CaAs (P-62m) by r2SCAN+rVV10 -> pressure coefficient of the band gap dE_g/dP -7.7 meV/GPa, computed V(dE_g/dV) 0.40 eV, computed dE_g^dir/d ln V -1.15 eV, bulk modulus −V(∂P/∂V) 51.6 GPa
orthorhombic Al1 La3 Mg1 O8 Sr1 (Amm2, no. 38) by r2SCAN -> pressure coefficient of the band gap dE_g/dP -8.3 meV/GPa, computed V(dE_g/dV) 1.28 eV, computed dE_g^dir/d ln V 0.59 eV, bulk modulus −V(∂P/∂V) 153 GPa
rhombohedral Cu3 Nb1 S1 Te3 (R3m, no. 160) by r2SCAN+rVV10 -> pressure coefficient of the band gap dE_g/dP -30.7 meV/GPa, computed V(dE_g/dV) 1.24 eV, computed dE_g^dir/d ln V 1.80 eV, bulk modulus −V(∂P/∂V) 40.3 GPa
triclinic CuC4N10H10Br2 (P-1, no. 2) by r2SCAN+rVV10 -> pressure coefficient of the band gap dE_g/dP 6.6 meV/GPa, computed V(dE_g/dV) -0.12 eV, computed dE_g^dir/d ln V 1.74 eV, bulk modulus −V(∂P/∂V) 17.8 GPa
monoclinic C6H3Cl2OTl (P2_1/c, no. 14) by r2SCAN+rVV10 -> pressure coefficient of the band gap dE_g/dP -77.2 meV/GPa, computed V(dE_g/dV) 1.03 eV, computed dE_g^dir/d ln V 0.73 eV, bulk modulus −V(∂P/∂V) 13.3 GPa
rhombohedral Ba2 Br1 Cu1 O2 (R-3m, no. 166) by r2SCAN+rVV10 -> pressure coefficient of the band gap dE_g/dP -6.4 meV/GPa, computed V(dE_g/dV) 0.31 eV, computed dE_g^dir/d ln V 0.31 eV, bulk modulus −V(∂P/∂V) 47.8 GPa
monoclinic C12H14CdCl2N2 (P2_1/c, no. 14) by r2SCAN+rVV10 -> pressure coefficient of the band gap dE_g/dP -10.0 meV/GPa, computed V(dE_g/dV) 0.13 eV, computed dE_g^dir/d ln V -0.56 eV, bulk modulus −V(∂P/∂V) 13.2 GPa
tetragonal Cr1 F6 Mg2 (P4_2/mnm, no. 136) by r2SCAN+U -> pressure coefficient of the band gap dE_g/dP 3.6 meV/GPa, computed V(dE_g/dV) -0.38 eV, computed dE_g^dir/d ln V -0.38 eV, volume dependence of the magnetic moment, ∂ln m/∂ln V 0.01, bulk modulus −V(∂P/∂V) 106 GPa